{"formula": "TiMoN2", "sg": "Pnnm", "xc": "AM05", "DOS within ~0.2 eV of E_F [states/eV per atom]": 0.394}
{"formula": "Ti2RuB2", "sg": "P4/mbm", "xc": "TPSS", "DOS within ~0.2 eV of E_F [states/eV per atom]": 0.191}
{"formula": "TaRe", "sg": "Pm-3m", "case": "in the unit cell of TaMn", "xc": "PBEsol", "DOS within ~0.2 eV of E_F [states/eV per atom]": 0.223, "average electron speed at the Fermi level [10⁵ m/s]": 9.948}
{"formula": "Zr2AgAl", "sg": "I4/mmm", "xc": "AM05", "DOS within ~0.2 eV of E_F [states/eV per atom]": 0.925, "average electron speed at the Fermi level [10⁵ m/s]": 4.219}
{"formula": "AgHfZn4", "sg": "P6/mmm", "xc": "r2SCAN", "DOS within ~0.2 eV of E_F [states/eV per atom]": 0.375, "directionally averaged bare plasma frequency [eV]": 5.756, "free-carrier plasma energy in the ab plane [eV]": 5.124, "Drude plasma energy ħω_p along the c axis [eV]": 6.846, "ρ_0λ averaged over transport directions [10⁻¹⁶ Ω m²]": 11.62, "ρλ perpendicular to the c-axis [10⁻¹⁶ Ω m²]": 13.91}
{"formula": "MgRuCuSn", "sg": "F-43m", "xc": "r2SCAN", "DOS within ~0.2 eV of E_F [states/eV per atom]": 0.479, "average electron speed at the Fermi level [10⁵ m/s]": 6.283, "directionally averaged bare plasma frequency [eV]": 5.953, "ρ_0λ averaged over transport directions [10⁻¹⁶ Ω m²]": 9.783}
{"formula": "In2BNAs2", "sg": "P3m1", "xc": "HSE06", "DOS within ~0.2 eV of E_F [states/eV per atom]": 0.085, "G_VRH [GPa]": 33.64, "VRH-averaged elastic modulus E [GPa]": 89.19, "elastic modulus C11 [GPa]": 122.7, "elastic modulus C12 [GPa]": 54.02, "elastic modulus C13 [GPa]": 56.84}
{"formula": "TaRh2Cu", "sg": "Fm-3m", "xc": "r2SCAN", "DOS within ~0.2 eV of E_F [states/eV per atom]": 0.241, "average electron speed at the Fermi level [10⁵ m/s]": 4.854, "directionally averaged bare plasma frequency [eV]": 3.534, "ρ_0λ averaged over transport directions [10⁻¹⁶ Ω m²]": 22.46}
{"formula": "Hf2TaVC4", "sg": "Cmmm", "case": "in the unit cell of Hf2TaNbC4", "xc": "v2-sregTM", "DOS within ~0.2 eV of E_F [states/eV per atom]": 0.437}
{"formula": "Cu3S2Se", "sg": "R3m", "xc": "LAK", "DOS within ~0.2 eV of E_F [states/eV per atom]": 0.797}
{"formula": "NbTiFe", "sg": "Imma", "xc": "PBEsol", "DOS within ~0.2 eV of E_F [states/eV per atom]": 0.998, "spin polarization around the Fermi energy [%]": -2.49, "G_VRH [GPa]": 70.41, "VRH-averaged elastic modulus E [GPa]": 187.8, "highest spin magnetic moment among all atomic sites [μ_B]": 0.608, "Voigt-Reuss-Hill Poisson ratio ν_VRH": 0.334}
{"formula": "Nb5Hf", "sg": "C2/m", "case": "in the unit cell of Nb5V", "xc": "PBEsol", "DOS within ~0.2 eV of E_F [states/eV per atom]": 1.450}
{"formula": "WMoRu2", "sg": "Cmmm", "xc": "r2SCAN", "DOS within ~0.2 eV of E_F [states/eV per atom]": 0.957, "average electron speed at the Fermi level [10⁵ m/s]": 5.226, "directionally averaged bare plasma frequency [eV]": 8.460, "ρ_0λ averaged over transport directions [10⁻¹⁶ Ω m²]": 4.713}
{"formula": "Sn6SiC", "sg": "P3m1", "case": "ε_biax = +0.75% in the (0001) plane", "xc": "BEEF-vdW", "DOS within ~0.2 eV of E_F [states/eV per atom]": 0.304, "total energy per atom referenced to zero strain [meV per atom]": 0.758, "half-trace of the in-plane stress tensor (compression negative) [GPa]": 0.595}
{"formula": "BaSr3Pd", "sg": "I4mm", "xc": "HSE06", "DOS within ~0.2 eV of E_F [states/eV per atom]": 0.611}
{"formula": "Ni4TeS3", "sg": "Pm", "case": "uniaxial strain ∥ [100]: +1.5%, transverse dimensions constant", "xc": "HSE06", "DOS within ~0.2 eV of E_F [states/eV per atom]": 0.506}
{"formula": "IrPt", "sg": "R-3m", "case": "in the unit cell of IrRh", "xc": "LDA", "DOS within ~0.2 eV of E_F [states/eV per atom]": 1.220, "average electron speed at the Fermi level [10⁵ m/s]": 5.269, "directionally averaged bare plasma frequency [eV]": 9.062, "free-carrier plasma energy in the ab plane [eV]": 8.877, "Drude plasma energy ħω_p along the c axis [eV]": 9.421, "ρ_0λ averaged over transport directions [10⁻¹⁶ Ω m²]": 3.982}
{"formula": "Pt2Se3Te", "sg": "P3m1", "xc": "BEEF-vdW", "DOS within ~0.2 eV of E_F [states/eV per atom]": 0.274}
{"formula": "MoAuAl", "sg": "I4mm", "xc": "r2SCAN-L", "DOS within ~0.2 eV of E_F [states/eV per atom]": 0.518, "average electron speed at the Fermi level [10⁵ m/s]": 4.165}
{"formula": "CuNiO2", "sg": "C2/m", "case": "ε_biax = +1% in the (001) plane", "xc": "N12", "DOS within ~0.2 eV of E_F [states/eV per atom]": 0.312, "average electron speed at the Fermi level [10⁵ m/s]": 2.413, "spin polarization around the Fermi energy [%]": 89.37, "highest spin magnetic moment among all atomic sites [μ_B]": 1.062, "total energy per atom referenced to zero strain [meV per atom]": 0.897, "half-trace of the in-plane stress tensor (compression negative) [GPa]": 2.390}
{"formula": "Ti4CuGa", "sg": "I422", "xc": "TM", "DOS within ~0.2 eV of E_F [states/eV per atom]": 1.331}
{"formula": "CuGaSe2", "sg": "P3m1", "case": "in the unit cell of CuInSe2", "xc": "r2SCAN+SOC", "DOS within ~0.2 eV of E_F [states/eV per atom]": 0.183}
{"formula": "TaMoW2", "sg": "Fm-3m", "case": "in the unit cell of TaNbW2", "xc": "HISS", "DOS within ~0.2 eV of E_F [states/eV per atom]": 0.309, "average electron speed at the Fermi level [10⁵ m/s]": 8.641}
{"formula": "WMoN2", "sg": "P3m1", "xc": "HSE06", "DOS within ~0.2 eV of E_F [states/eV per atom]": 0.417, "average electron speed at the Fermi level [10⁵ m/s]": 4.087, "G_VRH [GPa]": 85.30, "VRH-averaged elastic modulus E [GPa]": 234.3, "elastic modulus C11 [GPa]": 392.7, "elastic modulus C12 [GPa]": 190.7}